Ti₆VRh₅ (space group Cmmm, #65) was studied in DFT-r2SCAN, where its interband ε2 (0.5 eV) equals 63, its interband ε2 (0.75 eV) equals 47, its interband ε2 (1 eV) equals 46, its interband ε2 (1.25 eV) equals 44, its interband ε2 (1.5 eV) equals 41 and its interband ε2 (2 eV) equals 25. MoRhPd (space group I4mm, #107) was studied in DFT-r2SCAN, where its interband ε2 (0.5 eV) equals 106, its interband ε2 (0.75 eV) equals 88, its interband ε2 (1 eV) equals 72, its interband ε2 (1.25 eV) equals 64, its interband ε2 (1.5 eV) equals 43 and its interband ε2 (2 eV) equals 30. Y₂Pt₂Ga₃ (space group C2/m, #12) was studied in DFT-r2SCAN, where its interband ε2 (0.5 eV) equals 65, its interband ε2 (0.75 eV) equals 38, its interband ε2 (1 eV) equals 29, its interband ε2 (1.25 eV) equals 32, its interband ε2 (1.5 eV) equals 27 and its interband ε2 (2 eV) equals 17. Within DFT-r2SCAN, CaLa₂Ag (space group Immm, #71) is found to have an interband ε2 (0.5 eV) of 71, an interband ε2 (0.75 eV) of 57, an interband ε2 (1 eV) of 49, an interband ε2 (1.25 eV) of 35, an interband ε2 (1.5 eV) of 27 and an interband ε2 (2 eV) of 17. Sc₂RuCu (space group Fm3̄m, #225) was studied in DFT-r2SCAN, where its interband ε2 (0.5 eV) equals 12, its interband ε2 (0.75 eV) equals 30, its interband ε2 (1 eV) equals 41, its interband ε2 (1.25 eV) equals 31, its interband ε2 (1.5 eV) equals 25 and its interband ε2 (2 eV) equals 13. Within DFT-r2SCAN, FeCo6 (space group R-3m) is found to have an interband ε2 (0.5 eV) of 35, an interband ε2 (0.75 eV) of 23, an interband ε2 (1 eV) of 15, an interband ε2 (1.25 eV) of 8.4, an interband ε2 (1.5 eV) of 7.4 and an interband ε2 (2 eV) of 12. Within DFT-r2SCAN, Ti₂Ni₂Cu₂GaAl (space group P4̄m2, #115) is found to have an interband ε2 (3 eV) of 13 and an interband ε2 (5 eV) of 9.9. NaCuScTe₃ (space group P2₁/m, #11) was studied in r2SCAN+rVV10, where its interband ε2 (0.5 eV) equals 12, its interband ε2 (0.75 eV) equals 9.2, its interband ε2 (1 eV) equals 3.8, its interband ε2 (1.25 eV) equals 2.7, its interband ε2 (1.5 eV) equals 2.5 and its interband ε2 (2 eV) equals 8.1. Ce2AgO2S2 (space group P-3m1) was studied in DFT-r2SCAN, where its interband ε2 (3 eV) equals 4.3 and its interband ε2 (5 eV) equals 4.5. ScZrNi2Sn2 (space group R3m) was studied in DFT-r2SCAN, where its interband ε2 (0.5 eV) equals 30, its interband ε2 (0.75 eV) equals 9.7, its interband ε2 (1 eV) equals 3.9, its interband ε2 (1.25 eV) equals 2.7, its interband ε2 (1.5 eV) equals 12 and its interband ε2 (2 eV) equals 15. Within DFT-r2SCAN, YSc₂MgPt₂ (space group P3̄m1, #164) is found to have an interband ε2 (0.5 eV) of 58, an interband ε2 (0.75 eV) of 40, an interband ε2 (1 eV) of 34, an interband ε2 (1.25 eV) of 23, an interband ε2 (1.5 eV) of 23 and an interband ε2 (2 eV) of 12. Within DFT-r2SCAN, ScAgAl (space group P6̄m2, #187) is found to have an interband ε2 (0.5 eV) of 11, an interband ε2 (0.75 eV) of 5.8, an interband ε2 (1 eV) of 22, an interband ε2 (1.25 eV) of 44, an interband ε2 (1.5 eV) of 23 and an interband ε2 (2 eV) of 12. Co₂SiP (space group P2₁/c, #14) was studied in DFT-r2SCAN, where its interband ε2 (3 eV) equals 12 and its interband ε2 (5 eV) equals 13. BaZn₂Al₆ (space group P4/mmm, #123) was studied in DFT-r2SCAN, where its interband ε2 (0.5 eV) equals 80, its interband ε2 (0.75 eV) equals 64, its interband ε2 (1 eV) equals 51, its interband ε2 (1.25 eV) equals 43, its interband ε2 (1.5 eV) equals 33 and its interband ε2 (2 eV) equals 34. Within DFT-r2SCAN, LaPdAgAu (space group R3m) is found to have an interband ε2 (0.5 eV) of 48, an interband ε2 (0.75 eV) of 54, an interband ε2 (1 eV) of 34, an interband ε2 (1.25 eV) of 29, an interband ε2 (1.5 eV) of 17 and an interband ε2 (2 eV) of 11. Pd₃PtSi₂ (space group Pmc2₁, #26) was studied in DFT-r2SCAN, where its interband ε2 (3 eV) equals 13 and its interband ε2 (5 eV) equals 7.7. La2Zn2N3 (space group C2/m) was studied in DFT-r2SCAN, where its interband ε2 (0.5 eV) equals 0.00, its interband ε2 (0.75 eV) equals 0.05, its interband ε2 (1 eV) equals 0.78, its interband ε2 (1.25 eV) equals 1.7, its interband ε2 (1.5 eV) equals 3.6 and its interband ε2 (2 eV) equals 2.8. Within DFT-r2SCAN, Sc₃Os₂Al (space group P4/mmm, #123) is found to have an interband ε2 (0.5 eV) of 55, an interband ε2 (0.75 eV) of 37, an interband ε2 (1 eV) of 17, an interband ε2 (1.25 eV) of 7.9, an interband ε2 (1.5 eV) of 6.5 and an interband ε2 (2 eV) of 17. Rh6Zn5Al (space group Cmmm) was studied in DFT-r2SCAN, where its interband ε2 (3 eV) equals 12 and its interband ε2 (5 eV) equals 4.1. SrAuGa (space group Imm2) was studied in DFT-r2SCAN, where its interband ε2 (0.5 eV) equals 38, its interband ε2 (0.75 eV) equals 18, its interband ε2 (1 eV) equals 22, its interband ε2 (1.25 eV) equals 23, its interband ε2 (1.5 eV) equals 27 and its interband ε2 (2 eV) equals 17. Na₄CdTl₃ (space group P4̄m2, #115) was studied in DFT-r2SCAN, where its interband ε2 (3 eV) equals 10 and its interband ε2 (5 eV) equals 2.0. Within DFT-r2SCAN, Ni₆Ge₂As (space group P6̄2m, #189) is found to have an interband ε2 (3 eV) of 10 and an interband ε2 (5 eV) of 9.2. Within DFT-r2SCAN, Ca₃Ag₃Al₈ (space group Immm, #71) is found to have an interband ε2 (0.5 eV) of 31, an interband ε2 (0.75 eV) of 22, an interband ε2 (1 eV) of 29, an interband ε2 (1.25 eV) of 46, an interband ε2 (1.5 eV) of 33 and an interband ε2 (2 eV) of 25. PtCu₄Ga (space group P3̄m1, #164) was studied in DFT-r2SCAN, where its interband ε2 (3 eV) equals 8.2 and its interband ε2 (5 eV) equals 6.7. Mg₂Pd₂Si₃ (space group C2/m, #12) was studied in DFT-r2SCAN, where its interband ε2 (3 eV) equals 15 and its interband ε2 (5 eV) equals 6.9. La₃Ge₅ (space group Cmcm, #63) was studied in DFT-r2SCAN, where its interband ε2 (3 eV) equals 16 and its interband ε2 (5 eV) equals 9.7. Within DFT-r2SCAN, Pd₅Ga₆ (space group Immm, #71) is found to have an interband ε2 (0.5 eV) of 94, an interband ε2 (0.75 eV) of 72, an interband ε2 (1 eV) of 43, an interband ε2 (1.25 eV) of 29, an interband ε2 (1.5 eV) of 22 and an interband ε2 (2 eV) of 15. Pd7Ga2Sn (space group I4/mmm) was studied in DFT-r2SCAN, where its interband ε2 (0.5 eV) equals 103, its interband ε2 (0.75 eV) equals 50, its interband ε2 (1 eV) equals 50, its interband ε2 (1.25 eV) equals 37, its interband ε2 (1.5 eV) equals 27 and its interband ε2 (2 eV) equals 17. V₅WMo₆ (space group Immm, #71) was studied in DFT-r2SCAN, where its interband ε2 (0.5 eV) equals 51, its interband ε2 (0.75 eV) equals 34, its interband ε2 (1 eV) equals 32, its interband ε2 (1.25 eV) equals 33, its interband ε2 (1.5 eV) equals 31 and its interband ε2 (2 eV) equals 26. Sr₃ZnAl (space group Cmcm, #63) was studied in r2SCAN+rVV10, where its interband ε2 (3 eV) equals 4.4 and its interband ε2 (5 eV) equals 3.6. Ba₄Zn₃Bi₈ (space group P4̄m2, #115) was studied in r2SCAN+rVV10, where its interband ε2 (3 eV) equals 12 and its interband ε2 (5 eV) equals 7.2. Within DFT-r2SCAN, ScZr2NiAu2Al3 (space group Amm2) is found to have an interband ε2 (0.5 eV) of 56, an interband ε2 (0.75 eV) of 47, an interband ε2 (1 eV) of 40, an interband ε2 (1.25 eV) of 32, an interband ε2 (1.5 eV) of 26 and an interband ε2 (2 eV) of 22.